Calculated properties

Compound, Space group, Case, Theory, Result
Zn3BeS2Se2 (11-20), No. 160, 5.7 Å thin film, HSE03, calculated smallest direct gap 3.137 eV
Ti2Hf2MoC5, R-3m, "Sc substituting for Hf, 1 in 8", PET-MAD-S 1.6 (machine-learned potential), substitution energy 0.54 eV